crystal, symmetry, case, theory, remark, result
Cd2SSe, Cm, Cm order with 56% unlike pairs, DFT (PBE), -, computed E_gap 0.74 eV
monoclinic ordered In0.75Ga0.25N, C2/m, "(001) biaxial strain, ε = +0.8%", GFN1-xTB (tight binding), -, "strain energy 1.266 meV/atom; average in-plane normal stress (+ tensile, − compressive) 1.859 GPa"
tetragonal Ti2HfCN2, I4/mmm, -, PET-OMat-S (machine-learned potential), -, C44 149.3 GPa
chalcopyrite Ga0.5Al0.5N, -, -, HSE06@PBE, -, computed minimum direct energy gap 4.237 eV
beta-Ge3N4, P63/m, -, TASK, -, computed minimum direct energy gap 3.626 eV
orthorhombic BiTaO2Se2, Cmmm, -, optB88-vdW, doubtful: it includes the strain energy of another functional's geometry, ΔE_f -1.27 eV per atom
cubic TiGe, F-43m, at the lattice parameters of SnGe, DFT (PBEsol), without LO-TO splitting, highest Γ-point phonon frequency 192 1/cm
monoclinic TaNbCN, Pm, -1.5% [100] uniaxial strain, r2SCAN meta-GGA, -, lattice parameter a 5.620 Å; unit cell dimension b 3.274 Å; c-axis lattice parameter 5.887 Å; theoretical density 9.194 g/cm^3; ⟨d_NN⟩ 2.033 Å; distance from nitrogen to the closest atom in its first coordination shell 2.019 Å